Calculated properties

CoTi4Te8 (C2/m); r²SCAN+rVV10; calculated fundamental gap including spin–orbit effects: 0.00 eV